Simulation summary

Calculations on Tl3BO3 (space group P6_3/m) with r2SCAN meta-GGA yield a static εr of 13. With r2SCAN meta-GGA, we obtain for BeCdSe2 (space group Pna2_1) a static εr of 9. Calculations on LiSrRhF6 (space group P312) with r2SCAN meta-GGA yield a static εr of 6. Calculations on Cs3SbS3 (space group R3m) with r2SCAN meta-GGA yield a static εr of 8. Calculations on PtZnF6 (space group R-3) with DFT (PBEsol) yield a static εr of 6. With r2SCAN+D3(BJ)-ATM, we obtain for NaP3 (space group I4/mcm) (remark: doubtful) a static εr of 17. With DFT (PBEsol), we obtain for NaYSeTe (space group I2_12_12_1) (remark: doubtful: it relaxed to a cell whose proportions differ from the given one's by over 8%) a static εr of 13. With r2SCAN+D3(BJ)-ATM, we obtain for Cs2Li2PtO4 (space group C2/m) (remark: doubtful) a static εr of 13. Calculations on Mg3Hg3Se2S4 (space group Cm) with DFT (PBEsol) (remark: doubtful) yield a static εr of 12. With DFT (PBEsol), we obtain for Ca3GeO5 (space group P-43m) a static εr of 12. With DFT (PBEsol), we obtain for TlInCl2F4 (space group C2/m) (remark: doubtful) a static εr of 10. With DFT (PBEsol), we obtain for ordered Mg0.5Zn0.5Sc2O4 (space group R3m) a static εr of 15. Calculations on K2SeI4 (space group I4/mmm) (applied [001]–[110] shear of +2.25%) with DFT (PBEsol) yield a static εr of 9. With r2SCAN meta-GGA, we obtain for NaAlSe2 (space group I-42d) a static εr of 8. With r2SCAN meta-GGA, we obtain for MgCd2Be2Te5 (space group I-4m2) (applied [001]–[110] shear of +3.38%) a static εr of 9. With r2SCAN meta-GGA, we obtain for RbLi2YCl6 (space group R-3) (at 2 GPa) a static εr of 7. With DFT (PBEsol), we obtain for ordered Cs0.5Rb0.5MgAs (space group P4mm) (remark: doubtful) a static εr of 12. Calculations on ZrGe2O6 (space group P-31m) with r2SCAN+D3(BJ) yield a static εr of 20. With DFT (PBEsol), we obtain for NaIn2I3 (space group Immm) a static εr of 17. With DFT (PBEsol), we obtain for Na2CdSnS4 (space group I-4) (applied [110]–[001] shear of +1.12%) a static εr of 8. Calculations on BaSr3O4 (space group Pm-3m) with r2SCAN meta-GGA (remark: doubtful: two programs disagree under PBEsol) yield a static εr of 30. With DFT (PBEsol), we obtain for LiNbO3-type ZnGeO3 (applied [1-100]–[11-20] shear of +1.8%) a static εr of 19. Calculations on brownmillerite Ba2In2O5 (uniaxial strain ∥ [100]: +1.2%) with r2SCAN meta-GGA yield a static εr of 15. With r2SCAN meta-GGA, we obtain for Li2CdSnS4 (space group I-42m) (+3% (001) biaxial strain, out-of-plane dimension fixed) a static εr of 8.